Simulation summary

Hf$_2$AuAl$_3$ (R$\bar{3}$m), neutral Al-on-Hf antisite defect (AlHf), 24-atom host supercell by DFT (LDA) → mean outward relaxation of the nearest neighbours around the defect 0.010 angstrom, maximum host-atom displacement Δr$_{max}$ 0.096 angstrom
TaMoSe$_4$ (P$\bar{6}$m2), Bi atom occupying a Ta lattice site (BiTa), 1 of 4 replaced by rev-vdW-DF2 → average DOS within approximately ±0.4 eV of the Fermi level 0.271 states/eV per atom